DFT results

Calculations on the nickel platinum silicide Ni3PtSi4 (#6) with r2SCAN (remark: metallic, and in good metals electrons carry most of the heat) yield a bulk modulus divided by modulus of rigidity of 1.99, a P-wave velocity V_P of 6.23 km s⁻¹, a transverse sound velocity of 3.41 km s⁻¹, an average sound speed v_avg of 3.81 km s⁻¹, a Debye temperature of 485 K and a minimum lattice contribution to the thermal conductivity of 1.3 W/m-K.